Calculated properties

HfAu5 [P-62m] was studied in rev-vdW-DF2, where its density of states within about 0.2 eV of the Fermi level equals 0.536 states/eV per atom.
Within HSE06 hybrid DFT, Ag2B [Pnnm] (in the Pt2B lattice) is found to have a density of states within about 0.2 eV of the Fermi level of 0.433 states/eV per atom.
Within BLYP, W2Nb [Cmmm] (in the W2Re lattice) is found to have a density of states within about 0.2 eV of the Fermi level of 0.435 states/eV per atom.
CrB-type CaSi (uniaxial strain ∥ [100]: -3%, transverse dimensions constant) was studied in DFT-LDA, where its density of states within about 0.2 eV of the Fermi level equals 0.485 states/eV per atom, its mean Fermi velocity equals 3.889 10⁵ m/s, its energy relative to the unstrained cell equals 6.705 meV/atom and its uniaxial stress, positive in tension equals -3.277 GPa.